First-principles data

formula & space group & theory & lowest optical phonon frequency at Γ (imaginary shown as negative) [cm⁻¹] \\
\hline
Hg2SiTe4 & I-42m & vdW-DF2 & 29.75 \\
Nb3TaRu4 & P4/mmm & DFT (PBEsol) & 52.76 \\
Ti2Ta2Ru2Co3Ni3 & P1 & MACE-MPA-0 (machine-learned potential) & 33.52 \\
Sr4Mg4SnSb3 & Pm & PET-OMAD-S (machine-learned potential) & 56.76 \\
ZrRh2Cu & I4/mmm & SevenNet-0 (machine-learned potential) & 102.4 \\
FeCo2PtNi4 & Pmmm & DFT (PBEsol) & 128.5 \\
Sr2ScPt4Ga3 & P-4m2 & SevenNet-l3i5 (machine-learned potential) & 40.64 \\
Hg3STe2 & P3m1 & GAM & 13.40 \\